First-principles data

formula, space group, case, functional, remark, result
rhombohedral perovskite LaAlO₃, -, Ti replacing La (Ti(La)), HSE06, this method missed its lab check on levels, "PL FWHM (300 K, electron capture, initial charge +1) 0.78 eV"
InAl₃P₄, "P4̄3m, No. 215", "Ge replacing Al (Ge(Al)), an ordered alloy", HSE06, this method missed its lab check on levels, "spectral width of the emission at T = 300 K (h⁺ capture, initial q = 0) 0.28 eV"